Simulation summary

PET-OMAD-S (machine-learned potential) gives ZrZn2Ga [I4/mmm] a minimum optical phonon frequency ω_min at the Γ point (imaginary modes negative) of 18.78 1/cm.
rVV10 predicts that ZrMoSe3Te [P3m1] (at 4 GPa) has a minimum optical phonon frequency ω_min at the Γ point (imaginary modes negative) of 27.32 1/cm.
DFT (r2SCAN) predicts that VPtNi [P6̄m2, hexagonal] has a minimum optical phonon frequency ω_min at the Γ point (imaginary modes negative) of 67.95 1/cm.
DFT (r2SCAN) gives Mg₂GaBiO₆ [R3, rhombohedral] (-4.5% biaxial strain parallel to (101̄0), zero out-of-plane strain) a minimum optical phonon frequency ω_min at the Γ point (imaginary modes negative) of 194.1 1/cm, a mean high-frequency relative permittivity of 4.320 and a direction-averaged n(0) of 2.078.